DFT results

Crystal, Symmetry, Case, Theory, Remark, Result
cubic lanthanum oxide, "Ia3̄, No. 206", Ag interstitial (Agᵢ), hybrid DFT (HSE06), a further charge may be stable; a lower state may be missing; the carriers may be the host's own; this method missed its lab check, highest stable charge q 3 e
Ga7AlAs8, F-43m, "interstitial Cu, an ordered alloy", DD-RSH-CAM, a lower state may be missing; this method missed its lab check, highest stable charge q 1 e; lowest stable charge state 0.00 e
rutile germanium dioxide, -, substitutional La on the Ge site (La_Ge), DD-RSH-CAM, a charge may not be stable; this method missed its lab check, highest stable charge q 1 e; lowest stable charge state -1 e
Ge4SeS3, P-1, "Pd on Ge's site, an ordered alloy, on the 2i site with 2 S + 1 Se neighbours at a mean 2.48 Å", hybrid DFT (HSE06), -, highest stable charge q 0.00 e; lowest stable charge state -2 e
ordered Ga₀.₅Al₀.₅Sb, "P4̄m2, No. 115", "substitutional H on the Sb site (H_Sb), ordered phase of the alloy", r²SCAN+rVV10 with HSE06 band edges, a charge may not be stable, highest stable charge q 2 e
Zn4SeS3, P-43m, "interstitial Pt, an ordered alloy", hybrid DFT (HSE06), a lower state may be missing; this method missed its lab check, highest stable charge q 2 e; lowest stable charge state 0.00 e
InAl3As4, P-43m, "interstitial Si, an ordered alloy", r²SCAN with HSE06 band edges, a lower state may be missing; the guest may have taken a host atom's site; a further charge may be stable, highest stable charge q 4 e
trigonal tellurium, -, Ag interstitial (Agᵢ), r²SCAN+rVV10 with HSE06 band edges, a lower state may be missing; this method missed its lab check, highest stable charge q 1 e; lowest stable charge state 0.00 e
ordered Mg₀.₁₂₅Zn₀.₈₇₅Se, "F4̄3m, No. 216", "substitutional Na on the Mg site (Na_Mg), ordered phase of the alloy", r²SCAN with HSE06 band edges, a further charge may be stable; this method missed its lab check, highest stable charge q 0.00 e; lowest stable charge state -1 e
stibnite antimony trisulfide, -, "substitutional Nb on the Sb site (Nb_Sb), substitutional on Wyckoff letter c (multiplicity 4), sulfur coordination number 5, mean neighbour distance 2.70 Å", r²SCAN+rVV10 with HSE06 band edges, a further charge may be stable, highest stable charge q 2 e
hexagonal molybdenum ditelluride, -, Ni interstitial (Niᵢ), DD-RSH-CAM, a lower state may be missing; a further charge may be stable; this method missed its lab check, highest stable charge q 2 e; lowest stable charge state 0.00 e
ordered In₀.₇₅Al₀.₂₅As, "P4̄3m, No. 215", "substitutional Pb on the In site (Pb_In), ordered phase of the alloy", DD-RSH-CAM, this method missed its lab check, highest stable charge q 1 e; lowest stable charge state 0.00 e